Task: estimate the r2SCAN+rVV10 result for Ca3AsP2 (space group P-62m, #189).
Answer: nearest-neighbour P–P distance 2.32 Å, nearest-neighbour As–As distance 2.47 Å and Ca–P nearest-neighbor distance 2.87 Å

Task: estimate the r2SCAN+rVV10 result for C28H26N4NiS4 (space group P-1).
Answer: H–C nearest-neighbor distance 1.08 Å, N–C nearest-neighbor distance 1.32 Å, nearest-neighbour C–C distance 1.39 Å, C–S nearest-neighbor distance 1.72 Å and Ni–S nearest-neighbor distance 2.19 Å

Q: What does r2SCAN give for La3Pd20Si6 (space group Fm-3m, #225)?
A: The Pd–Si nearest-neighbor distance is 2.44 Å and the La–Pd nearest-neighbor distance is 2.91 Å.

Task: estimate the r2SCAN+rVV10 result for zirconium dibromide (space group P-1, #2).
Answer: Zr–Br nearest-neighbor distance 2.63 Å

Task: estimate the r2SCAN result for Ag3PtCl6F2 (space group C2/m).
Answer: Ag–F nearest-neighbor distance 2.10 Å and Pt–Cl nearest-neighbor distance 2.32 Å

Task: estimate the r2SCAN+rVV10 result for C9H6Cl3NO (space group P21/c).
Answer: C–H nearest-neighbor distance 1.08 Å, C–O nearest-neighbor distance 1.21 Å, C–N nearest-neighbor distance 1.37 Å, nearest-neighbour C–C distance 1.38 Å and C–Cl nearest-neighbor distance 1.77 Å

Q: What does r2SCAN+rVV10 give for CaLa2Te2 (space group P4/mbm, #127)?
A: The La–Te nearest-neighbor distance is 3.25 Å and the Ca–Te nearest-neighbor distance is 3.29 Å.

Task: estimate the r2SCAN result for ordered W0.5Mo0.5Cr (space group P4/mmm, #123).
Answer: Mo–Cr nearest-neighbor distance 2.61 Å and W–Cr nearest-neighbor distance 2.61 Å